* a Si vacancy near the interface of Si3N4 on Si(001), 9.3 Å into the Si from interface 2, at a site bonded to 4 Si: HSE06 hybrid DFT (remark: one site in one model; a nearby site is lower; a lower state of another sort isn't counted; this method missed its lab check) vertical trap level E$_{T}$ − E$_{V}$(Si) for charge +1 → 0 0.36 eV, structural relaxation energy after vertical charging, q = +1 to q = 0 0.23 eV, offset ΔQ of the potential energy minima in the configuration coordinate diagram, +1/0 6.5 amu^½ Å
* SrHfO$_{3}$ in the perovskite structure with 1 vacant Hf site and 2 vacant O sites for every 8 formula units, lowest arrangement found, stress-free, space group P1: r2SCAN+rVV10 (remark: not checked against measurements) effective coordination number of Hf 5.6, maximum Hf displacement from the ideal position 0.19 angstrom, maximum O displacement from the ideal position 0.56 angstrom
* the gas-phase dissociative ionization e⁻ + TiCl4(OH2) → TiCl3(OH2)⁺ + Cl + 2 e⁻: PBE0-D3(BJ)//ωB97X-D3(BJ) (remark: not checked against measurements) thermochemical reaction threshold ΔE(0 K) 10.80 eV
* F-exchanged Si(100)-(2×1):Cl (one Cl per dimer atom) with 5.1 Cl per nm² converted to F, 1.18 nm² cell: HSE06//r2SCAN+rVV10 (remark: r2SCAN+rVV10 missed its lab check on level shifts) surface-modification-induced change in vacuum level relative to the electrostatic potential at the slab center 0.40 eV
* arsenic substituted for silicon at the coincidence interface between silicon-terminated CoSi$_{2}$(111) and tantalum-terminated WC-structured TaN(0001), one solute atom per 0.86 nm², matched at 7:12 surface cells, rotated by 10.9°, TaN strained by -2.2% and -2.2%: DFT (PBEsol) (remark: the same calculation in r2SCAN missed its lab check; an idealized interface, with no sites tried inside the TaN; the conductor would break within itself first) ΔW$_{sep}$ per solute atom (Rice-Wang), solute on the TaN fracture surface, negative for embrittlement -0.94 eV
* gas-phase reaction SiH3F → SiHF + H2: PBE0-D3(BJ) (remark: the same calculation in ωB97M-V missed its lab check on main-group barriers) ΔH‡(298 K), single step 262.3 kJ mol⁻¹, activation entropy at 298 K and 1 bar (one step) 17 J/(mol K)
* amorphous 1:1:4 indium-gallium-zinc oxide, O atom (bonded to 2 Ga and 1 Zn; to 1 Ga and 2 Zn without the defect; 2.17 Å from the defect) at an O vacancy holding two H (charge 0; as two H on metals; the missing O was bonded to 2 Ga and 1 Zn; nearest metals Zn at 1.9 Å, Ga at 1.9 Å, Ga at 2.1 Å, Ga at 3.0 Å and Ga at 3.1 Å): r2SCAN meta-GGA (remark: such values missed their lab check; a learned potential made the glass; includes a lasting rearrangement of the glass) ¹⁷O quadrupole coupling constant (C_Q) 4.76 MHz, asymmetry parameter η of the electric field gradient tensor 0.42
* amorphous In-Zn mixed oxide with a molar In-to-Zn ratio of 1:2, O atom (bonded to 1 In and 3 Zn; 3.47 Å from the defect) at interstitial H (charge +1; as a hydroxyl; nearest metals Zn at 2.4 Å, Zn at 2.6 Å, Zn at 2.6 Å, Zn at 2.6 Å and Zn at 2.7 Å): r2SCAN meta-GGA (remark: such values missed their lab check; a learned potential made the glass; the structure isn't a minimum in HSE06) ¹⁷O quadrupole coupling constant (C_Q) -1.27 MHz, asymmetry parameter η of the electric field gradient tensor 0.42
* amorphous Si3N4 with 4.3 NH2 and 4.3 NH per nm², octylphosphonic acid adsorbed, 2.33 nm² cell: HSE06-D3(BJ)//r2SCAN+rVV10 (remark: not checked against measurements; one patch of a glass that a learned potential made; the slab has a lower form) molecular adsorption energy (negative if bound) -2.05 eV
* hydrolysis of the Si–C bond in Si(OH)$_{3}$-C(SiH$_{3}$)$_{3}$ (a cluster model of SiC or SiCO) by water in aqueous solution, 3 further explicit waters, in pure water, direct path with no adduct: LC-ωPBE-D3(BJ)/SMD//B3LYP-D4 (remark: this method missed its lab check; the change with temperature is unreliable) log10(k$_{Eyring}$/s⁻¹) per bond at 80 °C in pure water -8.6, log10(k$_{Eyring}$/s⁻¹) per bond at 160 °C in pure water -6.3
* amorphous In-Ga oxide (In:Ga = 1:5), O atom (bonded to 3 Ga; 3.76 Å from the defect) at interstitial H (charge -1; as a hydroxyl; nearest metals Ga at 2.4 Å, Ga at 2.4 Å, In at 2.5 Å, In at 2.6 Å and Ga at 3.0 Å): r2SCAN meta-GGA (remark: not checked against measurements; a learned potential made the glass; metals trap two of the electrons, and in HSE06 such forms are almost never as stable as charge +1; without the cell's charged background, about 0.2 eV higher per unit of positive charge; with the core hole its sign may differ) O 1s XPS binding energy shift (initial-state approximation) referenced to the mean of all O sites in the defect-free film -0.39 eV, change in the atom's initial-state O 1s binding energy on introducing the defect 0.22 eV
* gaseous In(C15H27P2) (C15H27P2 has SMILES CC(C)(C)c1pc(C(C)(C)C)c(C(C)(C)C)[p-]1), from the crystal with space group P-1, 2 formula units per primitive cell, an ordered model of a disordered crystal: rev-vdW-DF2 electric dipole moment 1.33 D, mean In–P bond distance 2.870 angstrom
* monoclinic HZO (Pc), Si incorporated on the Hf sublattice, polar orthorhombic phase, Hf and Zr in alternate (001) planes, charge +1, spin 1/2, about C1 symmetry, nucleus: Zr with 7 O at 2.10 to 2.22 Å, 2.14 Å from the atom with the most spin: PBEsol on HSE06 geometries (remark: the isotropic part lacks core polarization) b(⁹¹Zr) (axial hf coupling, A∥ = a + 2b) 0.36 MHz
* NH on an amorphous SiO$_{2}$ film surface with [OH] = 4.1 nm⁻², coverage 0.69 per nm², reacted: NH2 (with H from the surface, on O): RPBE-D3//r2SCAN+rVV10 (remark: the same calculation in r2SCAN+rVV10 missed its lab check; one small patch, and a learned potential made the glass; the surface is metastable, as it has a lower form; other products may be lower) reactive chemisorption energy, gas-phase reference (negative = exothermic) -2.02 eV
* GaAs (F-43m) with 6.25% of the Ga atoms replaced by Al (1.4×10²¹ cm⁻³), periodic array of neutral dopants, at the undoped r2SCAN lattice, no spin-orbit coupling: TASK on r2SCAN geometries (remark: not checked against measurements) VBM energy of the doped crystal relative to the pristine VBM, after alignment at the host cores -0.029 eV, unfolded weight at the valence band edge E$_{v}$ 99 %, Al share of the VB edge 0.8 %, ΔE$_{C}$ on doping (host-core aligned) 0.087 eV, fraction of spectral weight preserved at the conduction band edge 98 %, projection of the CBM state onto Al 1.1 %
* gaseous CH2F2, name: difluoromethane: binary-encounter-Bethe (BEB) theory on Hartree-Fock orbitals with an ωB97M-V threshold (remark: not checked against measurements; its ionization threshold is unsure) total electron-impact ionization cross section at 200 eV 3.88 Å², total electron-impact ionization cross section at 500 eV 2.55 Å², total electron-impact ionization cross section at 1000 eV 1.62 Å²
* magnesium oxide, oxygen–magnesium divacancy, charge +1, spin 1/2, about C4v symmetry, nucleus: Mg with 6 O at 2.06 to 2.15 Å, 2.15 Å from the atom with the most spin, mean of 4 alike: DD-PBE0 on HSE06 geometries (remark: the isotropic part lacks core polarization) isotropic hyperfine constant a(²⁵Mg) 2.00 MHz, anisotropic ²⁵Mg hyperfine coupling constant b (A∥ = a + 2b) -0.26 MHz
* amorphous HfO2 with 6.7 OH per nm², reaction RuCp2 → Ru(C5H5)* + C5H5* (RuCp2 = bis(cyclopentadienyl)ruthenium), 1.19 nm² cell: ωB97M-V//r2SCAN+rVV10 (remark: r2SCAN+rVV10 missed its lab check on barriers; a higher saddle may lie on the way; a lower path may exist; crowded by its periodic images; one patch of a glass that a learned potential made; the saddle covers only part of the step; the saddle may be that of another motion) activation energy E$_{a}$ referenced to the adsorbed state 2.88 eV, transition-state energy referenced to the reactants at infinite separation 1.73 eV
* gas-phase reaction RuH2(CO)4 → RuH(CO)4 + H: ωB97M(2)//PBE0-D3(BJ) (remark: not checked against measurements) BDE_298 312.3 kJ mol⁻¹
* initially clean Cu(111) surface with H at a coverage of 13.7 × 10¹⁴ cm⁻², recoil ejection of Cu from the surface, kick along the outward normal to the Cu atom, which has 9 Cu-Cu and 3 Cu-H bonds to the surface and lies 0.79 Å below the highest atom, 0.66 nm² cell at 0 K, one trajectory after a recoil of 5.653 eV: r2SCAN molecular dynamics perpendicular kinetic energy E$_{⊥}$ of Cu at 13.95 fs 5.31 eV, perpendicular kinetic energy E$_{⊥}$ of Cu at 24.95 fs 4.86 eV, perpendicular kinetic energy E$_{⊥}$ of Cu at 40.35 fs 3.96 eV, perpendicular kinetic energy E$_{⊥}$ of Cu at 55.75 fs 2.92 eV, perpendicular kinetic energy E$_{⊥}$ of Cu at 73.35 fs 1.82 eV, perpendicular kinetic energy E$_{⊥}$ of Cu at 97.55 fs 0.99 eV
* amorphous Al2O3 with 7.2 OH per nm², reaction O-H* + MoO2Cl2 → O-MoO2Cl* + HCl at a full inhibitor layer of methanesulfonic acid (bound by MeSO3H + OH* → CH3SO3* + H2O; 3.6 per nm²), 1.11 nm² cell, gas at 10 Pa: transition-state theory on r2SCAN+rVV10 (remark: not checked against measurements; one patch of a glass that a learned potential made; the slab has a lower form; with estimated vibrations) log10 of the pre-exponential factor for the reaction from the adsorbed state in s⁻¹ at 400 °C 13.2, log k (base 10, k in s⁻¹) for the surface reaction from the adsorbed state at 400 °C -1.4
* amorphous In-Ga mixed oxide with a molar In-to-Ga ratio of 3:1, O atom (bonded to 3 In; 3.06 Å from the defect) at an O vacancy (charge 0; the missing O was bonded to 1 In and 2 Ga; nearest metals Ga at 1.6 Å, Ga at 1.9 Å, In at 2.0 Å, Ga at 3.2 Å and In at 3.2 Å): r2SCAN meta-GGA (remark: not checked against measurements; a learned potential made the glass; with the core hole its sign may differ) O 1s XPS binding energy shift (initial-state approximation) referenced to the mean of all O sites in the defect-free film -0.70 eV, change in the atom's initial-state O 1s binding energy on introducing the defect -0.01 eV
* 4H-silicon carbide, interstitial Li atom, with the pure elements as reservoirs: HSE06 hybrid DFT (remark: a lower state may be missing; not checked against measurements) energy of defect formation with the Fermi level at the gap centre 1.23 eV, stable charge state q at midgap E$_{F}$ 1 e, ΔE$_{f}$(q = +1) with the Fermi energy at the VBM -0.34 eV
* elementary step SiFI* → SiI* + F* on the Ni-terminated (100) surface of δ-Ni$_{2}$Si (axes b < a < c): RPBE//rev-vdW-DF2 (remark: not checked against measurements; an adsorbate has partly split; a bond is so stretched that an adsorbate may be little more than its pieces) reaction energy E$_{rxn}$, non-interacting separate adsorbates 0.86 eV
* Si at the Σ3 (112)[1-10] symmetric tilt grain boundary (coherent twin) in bcc Mo, substituting for Mo, 2.74 solute atoms per nm²: PBEsol + Landauer transport (remark: the same calculation in r2SCAN missed its lab check on pure metals' clean boundaries; may not be converged) solute-induced increase in specific grain boundary resistance 0.256 fΩ m², area-specific resistance 0.905 fΩ m², R̄ 52.9 %, Landauer conductance per unit cross-sectional area 0.5842 ×10¹⁵ S/m²
* hydrogenated a-SiC containing 42 atom % H (Si$_{40}$C$_{44}$H$_{60}$ supercell), reaction Si-CH3 + HCl → Si-Cl + CH4 of one molecule with one Si-CH3 bond, at one 1.89 Å bond picked for a low product, with the attacked Si bonded to 4 C, and the leaving C to 3 H and 1 Si at angles of 104°, 109° and 122° to the bond, at the transition state: r2SCAN+rVV10 (remark: the glass is a bond-switching model; the highest of 2 saddles) imaginary wavenumber ν̃‡ with the spectator glass atoms fixed 662 cm⁻¹, leaving-group distance d(Si–C_lg) at the attacked Si 2.09 angstrom, distance from the molecule-derived Cl to the attacked Si site 4.80 angstrom, separation between the incoming molecule's Cl and the transferred H 1.80 angstrom, d(C_leaving–H_transferred) 1.28 angstrom
* low-density amorphous structure of InGaZnO$_{4}$ at 4.75 grams per cubic centimetre, Zn atom (bonded to 4 O at 1.89 to 2.14 Å), defect-free, quenched sample 8: r2SCAN with semicore states (remark: such values missed their lab check; a learned potential made the glass) ⁶⁷Zn NQCC (C_Q) 31.8 MHz
* adsorbate-free Si(001)-(2×1), reaction SiH4(g) → SiH3* + H* (dissociative adsorption; SiH3 goes to the Si atom and H to the Ga atom) at the two atoms of one dimer (bare Si and bare Ga), 2.36 nm² cell: transition-state theory on r2SCAN+rVV10 (remark: this method missed its lab check on barriers; a lower path may exist) log₁₀ of the rate of crossing the barrier from the gas, per free site, in s⁻¹, at p = 1 Torr and T = 400 °C 1.0, log₁₀ of the rate of crossing the barrier from the gas, per free site, in s⁻¹, at p = 1 Torr and T = 600 °C 1.6, log₁₀ of the rate of crossing the barrier from the gas, per free site, in s⁻¹, at p = 1 Torr and T = 800 °C 2.0, log₁₀ of the rate of crossing the barrier from the gas, per free site, in s⁻¹, at p = 1 Torr and T = 1000 °C 2.3, log10 of the rate constant in s⁻¹ from the adsorbed state at 400 °C 7.6, log10 of the rate constant in s⁻¹ from the adsorbed state at 600 °C 8.7
* TiN (100), bare, reaction Mo(NtBu)2(NMe2)2 → Mo(NtBu)2(NMe2)* + NMe2* (Mo(NtBu)2(NMe2)2 = bis(tert-butylimido)bis(dimethylamido)molybdenum) at a full inhibitor layer of pyridine (bound by pyridine → C5H4N* + ½ H2; 4.5 per nm²), less one molecule per cell,, 1.78 nm² cell, gas at 10 Pa: transition-state theory on r2SCAN+rVV10 (remark: not checked against measurements; a product has no bond to the surface, and might desorb; from a constrained structure, not a true saddle; with estimated vibrations) common logarithm of the rate coefficient for the reverse process (per second) at 250 °C 9.3
* gas-phase reaction MoOF4 + HOSiH2OSiH2OH → Mo(OSiH2OSiH2OH)(OH)F4, path: proton relay through the neighboring OH; second reactant: a molecular model of a pair of neighbouring silanols; surface modeled: silica: transition-state theory with Eckart tunneling on PW6B95-D3(BJ)//ωB97X-D3(BJ) (remark: not checked against measurements; the direct proton transfer may be lower) base-10 logarithm of the limiting high-pressure rate constant k$_{∞}$ in cm³ molecule⁻¹ s⁻¹ at 100 °C -23.6, base-10 logarithm of the limiting high-pressure rate constant k$_{∞}$ in cm³ molecule⁻¹ s⁻¹ at 200 °C -22.1, base-10 logarithm of the limiting high-pressure rate constant k$_{∞}$ in cm³ molecule⁻¹ s⁻¹ at 300 °C -21.1, base-10 logarithm of the limiting high-pressure rate constant k$_{∞}$ in cm³ molecule⁻¹ s⁻¹ at 400 °C -20.4
* Rh(C$_{2}$H$_{4}$)(a) → Rh(a) + C$_{2}$H$_{4}$(a) on the (111) face of rhodium: r2SCAN+rVV10//rev-vdW-DF2 (remark: the same calculation in rev-vdW-DF2 missed its lab check; the slab's lower magnetic state isn't used) activation barrier relative to the adsorbed reactant 0.46 eV
* wurtzite AlN with Zn on 12.5% of the cation sites and Ti on 12.5% of the cation sites, stress-free, one quasi-random Al36Zn6Ti6N48 cell: HSE06 hybrid DFT (remark: not checked against measurements) lattice parameter a 3.156 angstrom, lattice constant c 5.001 angstrom